First-principles data

[DFT (r2SCAN)] InIrO4 in I41md, #109, neutral antisite iridium on the indium sublattice, 24-atom supercell, elemental reference states: formation energy E_f = 1.3 eV
[BLYP+D3(BJ)] ordered Mg2Si0.5Ge0.5O4 in Pmc21, #26 (remark: doubtful: it includes the strain energy of another functional's geometry): energy relative to the composition-weighted average of Mg2SiO4 and Mg2GeO4 in their Pnma forms = 4.712 meV atom⁻¹
[HISS] (100) AgPS surface in Pnma, #62, 11.8 Å slab: calculated band-gap energy = 1.1 eV
[r²SCAN+rVV10] 1T-hafnium disulfide in P-3m1, #164, barium dopant on a hafnium site, 1 in every 9 substituted: net μ_spin per cell = 2 Bohr magnetons, maximum site-projected spin moment = 0.279 Bohr magnetons
[r²SCAN+rVV10] (11-20) Al2CuNi2 surface in P3m1, #156, 5.9 Å slab: density of states within about 0.2 eV of the Fermi energy = 0.547 states/eV per atom
[hybrid DFT (HSE06)] Mo2WTaC4 in P3m1, #156, boron dopant on a carbon site (next to 3 Ta and 3 W), 1 in every 16 substituted: substitutional energy = 1.3 eV
[hybrid DFT (HSE06)] Ru2SrP2 in I4/mmm, #139: density of states within about 0.4 eV of the Fermi energy = 0.236 states/eV per atom
[DFT (r2SCAN)] Al4Au3MgSr2 in P-4m2, #115, neutral aluminum vacancy (site 2 of 3), 30-atom host supercell: average displacement of first-nearest-neighbor atoms away from the defect site = 0.038 Å, maximum host-atom displacement = 0.188 Å